Simulation summary

compound & system & theory & remark & thermochemical threshold at 0 K [eV] \\
\hline
gas-phase dissociative ionization e⁻ + AsH2(SMe) → AsH(SMe)⁺ + H + 2 e⁻ & - & ωB97M-V//ωB97X-D3(BJ) & not checked against measurements & 10.41 \\
F⁻ + Ru(CO)4⁺ ion-pair channel of gas-phase RuF(CO)4 under electron impact & - & PBE0-D3(BJ)//ωB97X-D3(BJ) & not checked against measurements & 7.65 \\
gas-phase DEA reaction SeO2F + e⁻ → SeO2⁻ + F & - & ωB97M-V//ωB97X-D3(BJ) & not checked against measurements & -0.14 \\
gas-phase dissociative electron attachment e⁻ + Ru(EtCp)(dmpd) → Ru(dmpd) + EtCp⁻ & dmpd: 2,4-dimethylpentadienyl & PBE0-D3(BJ)//ωB97X-D3(BJ) & not checked against measurements & 3.65 \\
SnH(C2H4) + H⁺ + 2e⁻ channel in the electron ionization of gas-phase SnH2(C2H4) & - & CCSD(T)//ωB97X-D3(BJ) & not checked against measurements & 16.22 \\
gas-phase dissociative electron attachment e⁻ + SiF3(dmae) → SiF2(dmae) + F⁻ & dmae: 2-dimethylaminoethoxo & ωB97M-V//ωB97X-D3(BJ) & not checked against measurements & 3.56 \\
gas-phase dissociative electron attachment e⁻ + AlMe(NCO) → Al(NCO) + CH3⁻ & - & PBE0-D3(BJ)//ωB97X-D3(BJ) & not checked against measurements & 1.70 \\
gas-phase dissociative electron attachment e⁻ + Ga(dmae) → Ga + dmae⁻ & dmae: 2-dimethylaminoethoxo & ωB97M-V//ωB97X-D3(BJ) & not checked against measurements & 2.65 \\
gas-phase NH3⁺ formation via e⁻ + GaH(NH3) → GaH + NH3⁺ + 2e⁻ & - & CCSD(T)//ωB97X-D3(BJ) & not checked against measurements & 10.50 \\
gas-phase EI fragmentation RuOCl3 + e⁻ → [RuOCl2]⁺ + Cl + 2e⁻ & - & B2GP-PLYP-D3(BJ)//ωB97X-D3(BJ) & not checked against measurements; spin-contaminated & 12.27 \\
the gas-phase dissociative ionization e⁻ + AlCl2(NHtBu) → AlCl2 + NHtBu⁺ (rearranged) + 2 e⁻ & - & B2GP-PLYP-D3(BJ)//ωB97X-D3(BJ) & not checked against measurements & 9.22 \\
gas-phase dissociative ionization e⁻ + Te(OH)(OMe) → Te(OH)⁺ + OCH3 + 2 e⁻ & - & CCSD(T)//ωB97X-D3(BJ) & not checked against measurements & 11.02 \\
gas-phase ion-pair formation e⁻ + MoCpCl → MoCl⁺ + Cp⁻ + e⁻ & - & ωB97M-V//ωB97X-D3(BJ) & not checked against measurements & 10.05 \\
reaction CF3CH2CH3(g) + e⁻ → CF3⁻(g) + C2H5(g) & parent molecule: 1,1,1-trifluoropropane & ωB97M-V//ωB97X-D3(BJ) & not checked against measurements & 2.53 \\
gas-phase ion-pair formation e⁻ + ZrF4(py) → ZrF4⁻ + pyridine⁺ + e⁻ & py: pyridine & PBE0-D3(BJ)//ωB97X-D3(BJ) & not checked against measurements & 9.40 \\
gas-phase dissociative ionization e⁻ + ZnEt(NCO) → ZnEt⁺ + NCO + 2 e⁻ & - & CCSD(T)//ωB97X-D3(BJ) & not checked against measurements & 11.68 \\
WOBr3 + Br⁺ + 2e⁻ channel in the electron ionization of gas-phase WOBr4 & - & CCSD(T)//ωB97X-D3(BJ) & not checked against measurements; some of this molecule's thresholds have a large triples correction & 13.73 \\
gas-phase dissociative electron attachment e⁻ + BMeCl → BMe + Cl⁻ & - & PBE0-D3(BJ)//ωB97X-D3(BJ) & not checked against measurements & 0.85 \\
the gas-phase dissociative electron attachment e⁻ + MoClBr2 → MoClBr + Br⁻ & - & CCSD(T)//ωB97X-D3(BJ) & not checked against measurements & 0.04 \\
the gas-phase dissociative electron attachment e⁻ + Mo(MeCp)(NO) → Mo(MeCp)⁻ + NO & - & r2SCAN-D4//ωB97X-D3(BJ) & not checked against measurements; a ground state's spin is unsure & 2.80 \\
the gas-phase dissociative ionization e⁻ + As(tBu) → As + tBu⁺ + 2 e⁻ & - & r2SCAN-D4//ωB97X-D3(BJ) & not checked against measurements & 8.72 \\
dissociative electron attachment to gas-phase GaCl2I yielding I⁻ and GaCl2 & - & CCSD(T)//ωB97X-D3(BJ) & not checked against measurements & -0.03 \\
gas-phase DEA reaction B2Br4 + e⁻ → BBr2BBr⁻ + Br & parent molecule: diboron tetrabromide & r2SCAN-D4//ωB97X-D3(BJ) & not checked against measurements; a ground state's spin is unsure & 2.26 \\
gas-phase dissociative ionization e⁻ + GeMe(OMe) → Ge(OMe)⁺ + CH3 + 2 e⁻ & - & B2GP-PLYP-D3(BJ)//ωB97X-D3(BJ) & not checked against measurements & 9.15 \\